When the dissociation of an isolated HfOCl molecule into HfO and Cl⁻ upon capture of a free electron is calculated with B2GP-PLYP-D3(BJ)//ωB97X-D3(BJ) (remark: not checked against measurements), the 0 K thermochemical limit for the reaction is 0.76 eV.